Calculated properties

crystal & system & theory & remark & result \\
\hline
h-boron nitride & Al substitutional on B complexed with a B-on-N antisite defect, at the measured lattice, charge -2, atom: Al with 2 N at 1.77 Å and 1 B at 1.88 Å, part of the defect & r2SCAN & - & Bader charge of Al (ground state) 2.29 e \\
a shorted capacitor of polar (Pca21) Hf0.5Zr0.5O2 (001) between Ti-ended TiN(111) electrodes & 8 cation planes thick, ordered alloy, rock-salt TiN strained to fit the film, abrupt single-domain model, polarization counted from cubic fluorite, with 1/2 H added for each outermost cation at its top interface, polarized away from the top interface & LDA on r2SCAN+rVV10 geometries & not checked against measurements; the film became distorted at an interface; the reference film became distorted at an interface; includes any change in the interface's reconstruction & energy change from the stoichiometric interface (relative to H2 at 0 K, uncorrected) -0.88 eV per H added \\
gas-phase protolytic release of cyclopentadiene from CpRh(butadiene) by HI, leaving Rh(CH$_{2}$CHCHCH$_{2}$)I & - & PW6B95-D3(BJ)//ωB97X-D3(BJ) & the same calculation in ωB97M-V missed its lab check on transition metals' reaction enthalpies & reaction enthalpy at 298 K 65.3 kJ/mol \\
reaction Ru(acac)2(CO)2* → Ru(acac)2(CO)* + CO* on Al-terminated RuAl(100) precovered with 1.9 acac per nm² & 1.61 nm² cell, acac: acetylacetonate & r2SCAN+rVV10//rev-vdW-DF2 & the same calculation in rev-vdW-DF2 missed its lab check on clean surfaces' barriers & energy of the transition state less that on the clean surface, both relative to the gas -0.59 eV \\
cubic yttrium(III) oxide & Ca substitutional on Y complexed with a Si substitutional on Y, most favourable atomic arrangement for each defect charge & HSE06 & the pair may not be bound; its two charges lie on unlike sites or axes; not checked against measurements & transition level above the valence band top at a hydrostatic volume change of -1.5% (0/-2) 5.106 eV; transition level above the valence band top at a hydrostatic volume change of +1.5% (0/-2) 4.915 eV; transition level above the valence band top at -2% biaxial strain in the (001) plane in the most favourable orientation (0/-2) 5.141 eV; transition level above the valence band top at +2% biaxial strain in the (001) plane in the most favourable orientation (0/-2) 4.866 eV; transition level above the valence band top at -1% strain under uniaxial stress along [110] in the most favourable orientation (0/-2) 5.000 eV; transition level above the valence band top at +1% strain under uniaxial stress along [110] in the most favourable orientation (0/-2) 4.958 eV \\
second intermediate in the aqueous cleavage of the Si-H bond of Si(SiH3)2F-H (a cluster model of silicon) by water (helped by H3PO4) & 3 further explicit waters, etchant at 1 mol/L, associative path; at this point: adduct & ωB97M-V/SMD//B3LYP-D4 & - & Si-H Wiberg bond order (bond to the leaving group) 0.91; intrinsic atomic orbital charge on the central Si 0.74 e; intrinsic atomic orbital charge on the leaving H -0.16 e; Si-O Wiberg bond order (new bond) 0.34 \\
reaction Si3H8* → SiH3SiH2* + SiH3* on Ni-terminated δ-Ni2Si(100) (axes b < a < c) precovered with 2.9 CH2CHCH2 per nm² & cell cross-section 1.05 nm^2 & r2SCAN+rVV10//rev-vdW-DF2 & not checked against measurements; the layer rearranges into a higher form than its reference, and a lower one may exist; an adsorbate has partly split; it may split as it lands & reaction energy (each species adsorbed separately) -0.89 eV \\
amorphous Si4O5N2 & reaction Si-O + H2 → Si-H + H-O of one molecule with one Si-O bond, at one 1.65 Å bond picked as typical, with the attacked Si bonded to 2 O and 2 N, and the leaving O to 2 Si at an angle of 139° to the bond & r2SCAN on r2SCAN+rVV10 geometries & not checked against measurements; a learned potential made the glass & energy of the molecule beside the bond before it reacts (relative to the free gas and the empty glass) 0.24 eV \\